Simulation summary

When a C atom (in C5H7O2; bonded to O and 2 C; one of 2 alike) of reacted acetylacetone (enol) (split into C5H7O2 (on Hf) and H (on O)) on hydroxylated monoclinic HfO2(-111), with 2.3 terminal OH and 2.3 bridging OH per nm² (coverage 0.76 per nm²) is calculated with r²SCAN on r²SCAN+rVV10 geometries (remark: other products may be lower; less sure, as electrons probably drifted into a level that the hole pulls down), the Bader charge of C (with the core hole, counting its charge) is -0.37 e and the adsorbate's gain of Bader electrons with the core hole (which overstates the charge transfer) is 0.20.
When SiCl2 adsorbed on bare α-Al2O3(0001) (coverage 0.73 per nm², reacted: split into Si (on O) and 2 × Cl (on Al), 2 Si-Cl bonds opened) is calculated with rev-vdW-DF2//r²SCAN+rVV10 (remark: not checked against measurements), the reactive adsorption energy from the gas (negative if exothermic) is -3.88 eV.
We ran PBEsol ΔSCF on r²SCAN+rVV10 geometries on a surface Zn atom (bonded to 3 O, and to F of the adsorbate; 1.4 Å below the adsorbate-free surface's top heavy atom) beside reacted NF3 (split into FNO (with O from the slab, with no bond to the surface), F (on Ga and Zn) and F (on Ga)) on amorphous InGaZnO4 with a surface OH density of 6.9 nm⁻² (θ = 0.86 nm⁻²) (remark: its lab check passed, but had no case like this; one small patch, and a learned potential made the glass; the surface is metastable, as it has a lower form; other products may be lower) and found that its core-level Zn 2p3/2 binding-energy shift (relative to the substrate's own line) is 0.72 eV.
We ran r²SCAN-D4//ωB97X-D3(BJ) on the gas-phase ion-pair formation e⁻ + Si(vinyl)F3 → SiF3⁻ + C2H3⁺ + e⁻ (remark: not checked against measurements) and found that its thermochemical threshold energy at 0 K is 10.89 eV.
When Mg4Rh7As6 in Im-3m (r2SCAN structure) is calculated with PBEsol + Boltzmann transport with a constant relaxation time (remark: the same calculation in r2SCAN missed its lab check on Hall coefficients for a constant mean free path), the ordinary weak-field Hall coefficient at 295 K (negative if electron-like) is 1.93 ×10⁻¹⁰ m³/C.
When La-doped layered hexagonal GaN (8.33% of cation sites, layers held flat) (epitaxially strained to the (0001) plane of the wurtzite phase at +1% biaxial strain, single Ga44La4N48 SQS) is calculated with r²SCAN+rVV10, the mean Bader charge of Ga is 1.67 e, the mean Bader charge of La is 1.85 e and the mean Bader charge of N is -1.68 e.
We ran optB86b-vdW on a bilayer of MoSSe (S-Mo-Se from the bottom) on MoSe2 in AbA BcB stacking (sites lettered from the bottom, anions in capitals, strained to a common lattice) (remark: not checked against measurements) and found that its valence band maximum relative to the vacuum above is -4.780 eV and its conduction band minimum relative to the vacuum above is -3.944 eV.
We ran RPBE on CH3 adsorbed on bare cubic TaN(100), distorted (coverage 0.65 per nm², intact) (remark: the thin slab distorts; the surface is metastable, as it has a lower form) and found that its shortest bond from adsorbate C to surface Ta is 2.24 Å.
When the reaction Si-Si + H2 → Si-H + H-Si of one molecule with one Si-Si bond in hydrogenated amorphous silicon, with 10% H (modelled as H12Si108) (at one 2.43 Å bond picked for a low product, with the attacked Si bonded to 4 Si, and the leaving Si to 4 Si at angles of 62°, 91° and 119° to the bond) is calculated with r²SCAN+rVV10 (remark: barely checked against measurements; a learned potential made the glass; probably about 0.2 eV too low, to judge by coupled cluster on molecules; the highest of 2 saddles; a higher saddle may lie on the way), the activation barrier (from the molecule's lowest state beside the bond) is 1.13 eV.
We ran rev-vdW-DF2 on cyclo[CCHCHCHCHCH] adsorbate on the Al-terminated (100) surface of RuAl (remark: this method missed its lab check) and found that its formation energy (against CH4(g) and H2(g)) is 6.11 eV.
We ran r²SCAN on tetragonal-phase MoSi2(110) / TiN(111) (N-terminated) coincidence interface containing interstitial F (most favorable segregation site, 1 solute per 0.71 nm², supercell with 4:9 surface cells, rotation angle 0.1°, in-plane strains in TiN of 0.9% and 0.6%) (remark: an idealized interface, with no sites tried inside the TiN) and found that its shortest F-Si distance from the solute is 1.66 Å, its Bader charge of the F solute is -0.91 e and its Voronoi volume of the F solute is 14.0 Å³.
When a free-standing 1.74 nm thick (112) film of TaP in I41md (16 atomic layers, unlike faces with the top one Ta-terminated) is calculated with RPBE on rescaled r²SCAN geometries (remark: functionals differ widely on its moments), the largest atomic magnetic moment is 0.13 μB, the lowest atomic magnetic moment (negative if opposed to the largest) is -0.01 μB and the net sum of the atomic magnetic moments (per 32-atom cell) is 0.24 μB.
We ran r²SCAN on a Zn atom (bonded to 4 O; 2.70 Å from the defect) at interstitial H (charge -1; as a hydroxyl; nearest metals In at 2.6 Å, Zn at 2.6 Å, In at 2.7 Å, Zn at 2.7 Å and In at 2.8 Å) in amorphous In-Ga-Zn oxide (In:Ga:Zn = 5:1:6) (remark: not checked against measurements; a learned potential made the glass; the structure isn't a minimum in HSE06; it may ionize in a larger cell; metals trap two of the electrons, and in HSE06 such forms are almost never as stable as charge +1; without the cell's charged background, about 0.2 eV higher per unit of positive charge; with the core hole its sign may differ) and found that its initial-state Zn 1s binding-energy shift (relative to its element's mean in the defect-free film) is 0.27 eV and its initial-state Zn 1s binding-energy shift (relative to the same atom without the defect) is 0.58 eV.
We ran r²SCAN ΔSCF on Au on Zn's site in wurtzite ZnO in P63mc (charge -1, atom: O with 3 Zn at 1.92 to 2.00 Å and 1 Au at 2.06 Å, 2.1 Å from the defect) (remark: such values missed their lab check) and found that its core-level O 1s binding-energy shift (relative to the perfect crystal) is -0.47 eV, its initial-state part of the O 1s shift (relative to the perfect crystal) is -0.21 eV and its final-state (screening) part of the O 1s shift (relative to the perfect crystal) is -0.26 eV.
We ran RPBE on Cl_{i} in cubic Ni (nickel) in Fm-3m (FM order, P_Cl2 = 1 bar, formation of compound phases not considered) (remark: not checked against measurements) and found that its log10 of the solubility in Cl atoms per host atom (100 °C) is -68.8, its log10 of the solubility in Cl atoms per host atom (400 °C) is -40.3 and its log10 of the solubility in Cl atoms per host atom (800 °C) is -27.1.
When Ge_Mo defect in a free-standing 2H-MoSe2 monolayer is calculated with rev-vdW-DF2 (remark: such values missed their lab check), the transition level above valence band (+1/0) is -0.05 eV, the transition level below conduction band (+1/0) is 1.54 eV, the transition level relative to the vacuum level (+1/0) is -5.58 eV, the transition level above valence band (0/-1) is 0.79 eV, the transition level below conduction band (0/-1) is 0.71 eV and the transition level relative to the vacuum level (0/-1) is -4.75 eV.
When As_{Si}–As_{Si} in low quartz (silicon dioxide) (charge +1, spin 1/2, about C1 symmetry, nucleus: As with 4 O at 1.68 Å, part of the defect, 3.15 Å from the atom with the most spin) is calculated with HSE (remark: this charge is never the stable one), the quadrupole coupling eQVzz/h of ⁷⁵As is -33.9 MHz, the field-gradient asymmetry η is 0.24, the net spin on the atom (in its Voronoi cell) is 0.002 electrons, the net s spin on the atom (in its PAW sphere) is -0.001 electrons, the net p spin on the atom (in its PAW sphere) is -0.002 electrons and the net d spin on the atom (in its PAW sphere) is 0.002 electrons.
When antipolar orthorhombic ZrO2 (space group Pbca) in which gadolinium and cerium substitute for 12.5% and 6.25% of the cations, respectively, and 3.12% of the oxygen sites are left empty to compensate (unstressed, disorder represented by a single Zr26Gd4Ce2O62 quasirandom cell) is calculated with r²SCAN (remark: not checked against measurements; the antipolar phase is strongly distorted), the energy relative to the monoclinic phase is 7.5 meV per formula unit.
When diffusion of the Al self-interstitial along the coincidence interface of RuAl(110) with Ta-terminated WC-type TaN(0001) (6:10 lattice match, 24.7° rotation, strains of 1.6% and -0.5% in TaN) is calculated with RPBE (remark: the same calculation in r2SCAN missed its lab check; an idealized interface; the defect's lowest form includes an antisite, and might come apart; a path might leave an antisite behind), the migration barrier in the easiest direction minus the bulk's is 0.86 eV and the migration barrier in the easiest direction minus the bulk's, plus the segregation energy is -0.63 eV.
When the reaction Si(CH3)(N(C(CH3)(NCH3))(CH3))* → SiN(C(CH3)(NCH3))(CH3)* + CH3* on Co(0001) is calculated with harmonic transition-state theory on rev-vdW-DF2 (remark: this method missed its lab check on barriers), the log10 of the forward rate constant in s⁻¹ (200 °C) is 0.2, the log10 of the forward rate constant in s⁻¹ (300 °C) is 2.4, the log10 of the forward rate constant in s⁻¹ (400 °C) is 4.0 and the log10 of the backward rate constant in s⁻¹ (300 °C, per site at unit coverages) is 5.4.
When interstitial W in wurtzite AlN in P63mc (neutral, averaged over directions) is calculated with PBEsol (partly with r²SCAN force constants) + T-matrix and Boltzmann transport (remark: the same calculation in r2SCAN missed its lab check; from a small supercell, whose images affect the defect strongly), the lattice thermal conductivity at 300 K (1e17 defects/cm³) is 310 W/(m K), the lattice thermal conductivity at 300 K (1e18 defects/cm³) is 293 W/(m K), the lattice thermal conductivity at 300 K (1e19 defects/cm³) is 204 W/(m K) and the lattice thermal conductivity at 300 K (1e20 defects/cm³) is 74.7 W/(m K).
When hydrogen interstitial defect in amorphous In-Ga-Zn oxide of metal composition In:Ga:Zn = 2:2:1 (model 3 (168 atoms/cell), Fermi level at E_C, reservoir ½H2) is calculated with HSE (remark: a learned potential made the glass; not checked against measurements), the formation energy at the most stable site (charge +1) is -1.00 eV and the formation energy at the most stable site (charge -1, counting only the hydride at -1) is 0.86 eV.
We ran PBE0-D3(BJ) on the gas-phase reaction [Sn(OEt)4]2 → 2 Sn(OEt)4 (remark: not checked against measurements) and found that its dissociation enthalpy at 298 K is 138.9 kJ/mol and its reaction entropy at 298 K and 1 bar is 235 J/(mol K).
We ran B2GP-PLYP-D3(BJ)//ωB97X-D3(BJ) on gaseous MoCl3(PMe3)2 (name: trichlorobis(trimethylphosphine)molybdenum) (remark: not checked against measurements) and found that its vertical ionization energy is 6.68 eV, its adiabatic ionization energy is 5.84 eV, its vertical electron affinity is 1.30 eV, its adiabatic electron affinity is 1.79 eV and its anion vertical detachment energy is 2.16 eV.